Simulation summary

SevenNet-0 (machine-learned potential) gives a (100)-oriented surface of RbGdTe4 (P4/nbm, tetragonal) (t_film = 13.5 Å) a surface formation energy of 0.3 J m⁻². HSE06 gives a (110)-oriented surface of Sr2InSn (Fm-3m, cubic) (t_film = 8.5 Å) (remark: doubtful: it includes the strain energy of another functional's geometry) a surface formation energy of 0.5 J m⁻². PBEsol predicts that a (010)-oriented surface of SnS (P212121, orthorhombic) (t_film = 14.8 Å) has a surface formation energy of 0.3 J m⁻². HSE06 gives the (111) surface of RuIr3 (Pm-3m) (11.0 Å film) (remark: doubtful: it includes the strain energy of another functional's geometry) a surface formation energy of 2.8 J m⁻². PBEsol gives a (100)-oriented surface of ScIn2AlN4 (I-4, tetragonal) (t_film = 4.8 Å) a surface formation energy of 2.0 J m⁻². HSE12s gives the (110) surface of TiVRuSn (F-43m) (8.9 Å film) (remark: doubtful: it includes the strain energy of another functional's geometry) a surface formation energy of 2.1 J m⁻². PBEsol predicts that the (001) surface of YScPd (Pnma) (4.2 Å film) has a surface formation energy of 1.1 J m⁻². PBEsol gives the (110) surface of Pb3SSeTe (C2/m) (12.4 Å film) a surface formation energy of 0.3 J m⁻². MS-PBEl gives a (100)-oriented surface of TiMnSb (P4/nmm, tetragonal) (t_film = 10.2 Å) (remark: doubtful: it includes the strain energy of another functional's geometry) a surface formation energy of 1.5 J m⁻². HSE06 gives a (001)-oriented surface of Nb6Mo5Ge (Immm, orthorhombic) (t_film = 13.5 Å) (remark: doubtful: it includes the strain energy of another functional's geometry) a surface formation energy of 3.1 J m⁻². HSE12s predicts that the (11-20) surface of IrRh2Ni2Al5 (R3m) (6.2 Å film) (remark: doubtful: it includes the strain energy of another functional's geometry) has a surface formation energy of 1.9 J m⁻². HISS predicts that a (110)-oriented surface of NiCu3 (P4/mmm, tetragonal) (t_film = 5.3 Å) (remark: doubtful: it includes the strain energy of another functional's geometry) has a surface formation energy of 1.7 J m⁻². vdW-DF gives a (100)-oriented surface of Li2RuSnO6 (Pnn2, orthorhombic) (t_film = 7.4 Å) (remark: doubtful: it includes the strain energy of another functional's geometry) a surface formation energy of 0.8 J m⁻². HSE06 predicts that the (100) surface of HgZn2S3 (Imm2) (3.9 Å film) has a surface formation energy of 0.3 J m⁻². MACE-MPA-0 (machine-learned potential) gives a (110)-oriented surface of Ir3CuAl4 (P4/mmm, tetragonal) (t_film = 8.4 Å) a surface formation energy of 1.6 J m⁻². MACE-MPA-0 (machine-learned potential) gives the (110) surface of Ag3Br2Cl2 (P-1) (9.2 Å film) a surface formation energy of 0.1 J m⁻². SevenNet-0 (machine-learned potential) gives a (100)-oriented surface of ErOs2Si2 (I4/mmm, tetragonal) (t_film = 4.1 Å) a surface formation energy of 1.6 J m⁻². HSE06 gives a (311)-oriented surface of Ag (t_film = 4.9 Å) (remark: doubtful: it includes the strain energy of another functional's geometry) a surface formation energy of 0.9 J m⁻². Measurements on Ag (Fm-3m) find a mean surface energy of 1.14 J/m² (crystal-vapour). SevenNet-l3i5 (machine-learned potential) gives a (10-10)-oriented surface of LaPdPb (P-62m, hexagonal) (t_film = 6.7 Å) a surface formation energy of 0.7 J m⁻². optPBE-vdW gives a (001)-oriented surface of YZn2Sn2 (Cmcm, orthorhombic) (t_film = 4.3 Å) (remark: doubtful: it includes the strain energy of another functional's geometry) a surface formation energy of 0.8 J m⁻². PBEsol predicts that the (010) surface of VPd5 (Cmmm) (17.1 Å film) has a surface formation energy of 1.7 J m⁻². BEEF-vdW predicts that a (101)-oriented surface of VPt4 (I4/m, tetragonal) (t_film = 9.8 Å) (remark: doubtful: it includes the strain energy of another functional's geometry) has a surface formation energy of 2.1 J m⁻². MACE-MPA-0 (machine-learned potential) gives the (100) surface of CoPd3 (I4/mmm) (3.8 Å film) a surface formation energy of 1.5 J m⁻². PET-OMat-S (machine-learned potential) gives a (11-20)-oriented surface of Co2N (P-31m, trigonal) (t_film = 6.9 Å) a surface formation energy of 1.6 J m⁻². MACE-MPA-0 (machine-learned potential) predicts that a (110)-oriented surface of half-Heusler TiNiSb (t_film = 6.2 Å) has a surface formation energy of 1.3 J m⁻². LDA gives a (100)-oriented surface of CaFeIrP2 (I-4m2, tetragonal) (t_film = 3.9 Å) (remark: doubtful: it includes the strain energy of another functional's geometry) a surface formation energy of 2.0 J m⁻². HSE06 predicts that a (110)-oriented surface of Sr2P2O7 (C2/m, monoclinic) (t_film = 5.7 Å) has a surface formation energy of 0.6 J m⁻². r2SCAN predicts that a (100)-oriented surface of Mg5Se4Te (I-4m2, tetragonal) (t_film = 4.3 Å) has a surface formation energy of 0.4 J m⁻². HSEsol gives a (11-20)-oriented surface of LaNiGa (P63/mmc, hexagonal) (t_film = 6.4 Å) (remark: doubtful: it includes the strain energy of another functional's geometry) a surface formation energy of 1.3 J m⁻². PBEsol predicts that a (10-10)-oriented surface of MnAl5 (P-62m, hexagonal) (t_film = 8.1 Å) has a surface formation energy of 1.4 J m⁻². HSE06 predicts that a (111)-oriented surface of PuRh3 (Pm-3m, cubic) (t_film = 6.8 Å) (remark: doubtful: it includes the strain energy of another functional's geometry) has a surface formation energy of 1.3 J m⁻². PET-OMat-S (machine-learned potential) gives a (10-10)-oriented surface of UAu2 (P6/mmm, hexagonal) (t_film = 4.1 Å) (remark: not the ground state) a surface formation energy of 1.2 J m⁻².